DFT results

r2SCAN gives an O atom (bonded to 1 Ga and 3 Zn; 3.93 Å from the defect) at an O vacancy holding two H (charge +2; as one H on metal and a hydroxyl; the missing O was bonded to 1 Ga and 3 Zn; nearest metals Zn at 1.7 Å, Zn at 2.0 Å, Zn at 2.9 Å, Ga at 3.0 Å and Zn at 3.1 Å) in non-crystalline Ga-Zn oxide of metal composition Ga:Zn = 1:2 (remark: not checked against measurements; a learned potential made the glass; includes a lasting rearrangement of the glass; without the cell's charged background, about 0.2 eV higher per unit of positive charge; with the core hole its sign may differ) an initial-state contribution to the O 1s binding energy shift from the average over O atoms in the defect-free film of 0.19 eV and a change in the atom's initial-state O 1s binding energy on introducing the defect of -0.09 eV.

HISS predicts that Re on Ga's site in beta-Ga2O3 (C2/m) (on the Ga site with 6 O neighbours at a mean 2.00 Å, net spin 1 μB at charge +3 and 2 μB at charge +2) (remark: the host also self-traps holes; such values missed their lab check) has a vertical emission energy for radiative capture of a hole by the defect in charge state +2 of 0.33 eV and an optical ionization energy (vertical) for hole detrapping from charge +3 of 2.56 eV.

rev-vdW-DF2 gives Cp adsorbed on Si-terminated NiSi2(111) precovered with 7.8 O per nm² (supercell area of 1.15 nm²) (remark: this method missed its lab check on clean surfaces; the layer has a lower arrangement that the search missed; the search may have missed a lower arrangement of the layer; may include a further rebuilding of the surface) a formation energy referenced to gas-phase CH<sub>4</sub> and H<sub>2</sub> of 5.10 eV and an adsorption energy penalty vs. the clean surface (positive = weaker binding) of -0.08 eV.

r²SCAN+rVV10 predicts that the band of the O-H stretch of OH bonded to Si (2 modes per cell) at the reacting site before the step O-H* + Si(nPr)(OMe)3 → O-Si(OMe)3* + C3H8 on amorphous SiO<sub>2</sub> with 4.1 OH/nm² (1.5 nm² surface cell) (remark: not checked against measurements; one small patch, and a learned potential made the glass) has an infrared intensity per cell for polarization perpendicular to the surface of 65 km/mol.

r²SCAN+rVV10 predicts that the reaction Si-H* + V(NMe2)4 → Si-V(NMe2)3* + HNMe2 (ligand exchange on a hydrogen-ended surface) on Si(100)-(2×1), with one H on each dimer atom (1.18 nm² cell) (remark: not checked against measurements; a lower path may exist) has an energy barrier measured from the adsorbed state of 0.76 eV, an energy of the transition state above the separated reactants of 0.11 eV, an activation energy of the reverse reaction starting from the adsorbed products of 0.24 eV and a max(E<sub>j</sub> − E<sub>i</sub>) over all states i and later states j of the reaction path, including the desorbed state of 0.76 eV.

DD-RSH-CAM predicts that Ta on Ga's site in GaAl3P4 (P-43m) (an ordered alloy) has a highest thermodynamically stable charge state of 2 e and a lowest stable defect charge state of 0.00 e.

HSE06 ΔSCF gives an O atom (bonded to 1 N at 1.48 Å and 2 Al at 1.83 to 1.96 Å; bonded to the added N; 1.3 Å into the amorphous Al2O3 from the interface) at an O vacancy with added N (charge +4; spin moment 1 μB; 0.4 Å into the amorphous Al2O3 from the interface) in a stack of a-Al<sub>2</sub>O<sub>3</sub> on a-InGaZnO<sub>4</sub> (remark: atoms' shifts narrowly missed their lab check; one small model of the interface; the mean of any spin-split line; includes a wider rearrangement of the stack; an unsure alignment; atoms move off their sites; the passivant doesn't stay bonded at the defect) an O 1s CLS vs. the same atom with the defect absent of 3.70 eV.

ωB97M-V/SMD//B3LYP-D4 gives Si-Si bond oxidation in an aqueous medium with HO<sub>2</sub>⁻ as the oxidant (silicon represented by a Si(SiH<sub>3</sub>)F<sub>2</sub>-SiH<sub>3</sub> cluster) (stepwise oxidative pathway, 1 M etchant, 6 added explicit waters) (remark: this method missed its lab check; no saddle was found, so a constrained structure stands in for it) an electronic energy of the first saddle point (Si–O bond formation) measured from the separated reactants of -28.9 kJ/mol.

LC-ωPBE-D3(BJ)/SMD//B3LYP-D4 predicts that the wet chemical oxidation of the Ge-Si bond in SiGe (cluster model GeH<sub>2</sub>(SiH<sub>3</sub>)-SiH<sub>3</sub>) by HO<sub>2</sub>⁻ in water (stepwise oxidative pathway, 1 M etchant, 4 added explicit waters) (remark: this method missed its lab check) has a ΔG of the product complex vs. separated reactants (25 °C) of -410.5 kJ/mol.

PBE0-D3(BJ) on r²SCAN+rVV10 geometries gives one triplet O2 molecule in amorphous Zr2Al2O7 (at one cell's lowest site, centred 2.23 Å from the nearest atom of the undisturbed glass, closest contact O to O 2.29 Å) (remark: not checked against measurements; a learned potential made the glass; bonds of the glass change; the search can miss sites where the gas takes an electron or reacts) a solution energy (relative to the free gas, negative if bound) of 1.27 eV.

rev-vdW-DF2 predicts that the reaction CH3NH2* → CH2NH2* + H* on Al-terminated D023-ZrAl3(110) has a stretched C-H bond length in the TS geometry (bond breaking) of 1.51 Å, a magnitude of the imaginary vibrational wavenumber at the saddle point, slab kept rigid of 1318 cm-1, a net charge on the adsorbate at the saddle point (Bader partitioning) of -0.76 e and a ZPE correction to the forward barrier of -0.19 eV.

LAK on r²SCAN geometries predicts that rhombohedral InGaZnO<sub>4</sub> (R3m) with Y substituting for 11.1% of the In (1.4×10²¹ dopants per cm³) (crystal with separate Ga and Zn layers, neutral dopants in a periodic supercell, undoped r2SCAN lattice parameters, without SOC) (remark: not checked against measurements) has a valence-band shift ΔE<sub>v</sub> relative to the undoped crystal, aligned at the host cores of -0.008 eV, a VBM spectral weight of 99 %, a VBM weight on Y of 0.1 %, a dopant-induced CB edge shift (host-core reference) of 0.139 eV, a CBM spectral weight of 95 % and a percentage contribution of yttrium to the conduction band minimum (CBM) of 0.9 %.